rev-vdW-DF2 predicts that the reaction AlH(MeCp)* → AlH* + (MeCp)* on Al-terminated D023-ZrAl3(110) (remark: this method puts whole depositions too far uphill) has a reaction energy E_rxn, non-interacting separate adsorbates of 0.24 eV. rev-vdW-DF2 predicts that the elementary step Ir(CH2CHCH2)3* → Ir(CH2CHCH2)2* + CH2CHCH2* over Ir(111) in the presence of 3.7 preadsorbed CH3C species per nm² (1.61 nm² cell) (remark: this method puts whole depositions too far uphill) has a reaction energy E_rxn, non-interacting separate adsorbates of -2.66 eV. RPBE//rev-vdW-DF2 predicts that the formation of Al(N(CH3)2)3Cl* and RuCl(CO)3* from Al(N(CH3)2)3* and RuCl2(CO)3* on the Al/Ru termination of RuAl(110) (remark: this method puts whole depositions too far uphill) has a reaction energy E_rxn, non-interacting separate adsorbates of -0.07 eV. r²SCAN+rVV10 predicts that the etch step (*Ge)Ge(OH)3 + H2O(g) + NH3(g) → *GeH + Ge(OH)4(g) + NH3(g) (H2O breaking the last Ge-Ge back bond, with NH3 as the proton's relay; once the site has reacted with 2 H2O) on (110)-oriented germanium in which every top surface atom carries one H atom (1.36 nm² cell) (remark: not checked against measurements; may include the relief of strain in an etched pit) has a reaction energy ΔEr (free reactants → free products) of -0.74 eV, a reaction energy before product desorption (relative to isolated reactants) of -1.35 eV and an E_des (both gaseous products together) of 0.62 eV. optB88-vdW//rev-vdW-DF2 gives the splitting of adsorbed Rh(chd) into adsorbed Rh plus adsorbed chd on rhodium (100) (chd: 1,3-cyclohexadiene) (remark: this method puts whole depositions too far uphill) a reaction energy E_rxn, non-interacting separate adsorbates of -0.11 eV. r²SCAN+rVV10//rev-vdW-DF2 gives the reaction Hf(N(CH3)2)(NH2)(Cp)* → Hf(N(CH3)2)Cp(NH)* + H* on Hf/N-terminated HfN(100) (remark: this method puts whole depositions too far uphill) a reaction energy E_rxn, non-interacting separate adsorbates of -0.74 eV. optB88-vdW//rev-vdW-DF2 predicts that the dissociation of adsorbed PH into adsorbed H and P on Pt(111) (remark: not checked against measurements) has a reaction energy E_rxn, non-interacting separate adsorbates of -0.45 eV. RPBE//rev-vdW-DF2 gives the reaction Cu(hfac)2* → Cu(CF3C(O)CC(CF3)O)(hfac)* + H* on Al/Cu-terminated θ-CuAl2(101) (hfac: hexafluoroacetylacetonate) (remark: this method puts whole depositions too far uphill; a bond is so stretched that an adsorbate may be little more than its pieces; the surface itself rearranges) a reaction energy E_rxn, non-interacting separate adsorbates of 0.51 eV. RPBE//rev-vdW-DF2 gives the reaction Ni(tmeda)Cl2* + AlI3* → Ni(tmeda)Cl* + AlClI3* on Al-terminated Ni2Al3(10-11) (tmeda: tetramethylethylenediamine) (remark: this method puts whole depositions too far uphill; an adsorbate has partly split) a reaction energy E_rxn, non-interacting separate adsorbates of 0.01 eV. RPBE//rev-vdW-DF2 predicts that the reaction CH3CH2I* → CH3CHI* + H* on Ru(0001) precovered with 0.6 cymene per nm² (1.59 nm² cell, cymene: p-cymene) (remark: not checked against measurements) has a reaction energy E_rxn, non-interacting separate adsorbates of 1.77 eV. RPBE//rev-vdW-DF2 gives the reaction SiH3SiHSiH3* → SiH3SiH* + SiH3* on Si-terminated HfSi(210) (axes b < c < a) (remark: not checked against measurements; an adsorbate has partly split) a reaction energy E_rxn, non-interacting separate adsorbates of -0.08 eV. HSE06-D3(BJ)//r²SCAN+rVV10 predicts that the etch step (*O)2TiF2 + HF(g) + H2O(g) → (*O)TiF3 + *OH + H2O(g) (HF breaking the Ti-O back bond, with H2O as the proton's relay; once the site has reacted with 1 HF; Ti in place of the reacting Si atom; the site also has a dative bond to *OH) on α-cristobalite SiO2(101) with 4.9 single silanols per nm² (1.63 nm² cell) (remark: not checked against measurements; the path runs on past a lower adduct) has a reaction energy ΔEr (free reactants → free products) of -0.34 eV, a reaction energy before product desorption (relative to isolated reactants) of -0.80 eV and a desorption energy of the gas-phase product of 0.46 eV. rev-vdW-DF2 gives the reaction Al(N(CH3)2)2(dmap)* → Al(N(CH3)2)(dmap)* + N(CH3)2* on Al/Cu-terminated η2-CuAl(001) (axes b < c < a) (dmap: 1-dimethylamino-2-propoxide) (remark: this method puts whole depositions too far uphill) a reaction energy E_rxn, non-interacting separate adsorbates of 0.12 eV. RPBE//r²SCAN+rVV10 predicts that the etch step Cl(g) → Cl (on the site's own Si), with the surface's Si-Si parted (the first reaction of Cl• near the Si-Si chain bond of (*Si)(*SiH)2SiCl) on Si(110) with a full layer of H, one on each top Si atom (1.25 nm² cell) (remark: not checked against measurements; without the halogen atom's spin-orbit coupling) has an energy change from the separated reactants to the product of -1.37 eV. r²SCAN+rVV10//rev-vdW-DF2 gives the reaction TiCp2* → Ti(cyclo[CCHCHCHCH])(Cp)* + H* on Si/Ti-terminated Ti5Si3(0001) (remark: this method puts whole depositions too far uphill; run without spin, with rev-vdW-DF2's change with spin added; the program warned about an electronic state; an adsorbate's ring lies on the surface, and has nearly left its metal) a reaction energy E_rxn, non-interacting separate adsorbates of -1.19 eV.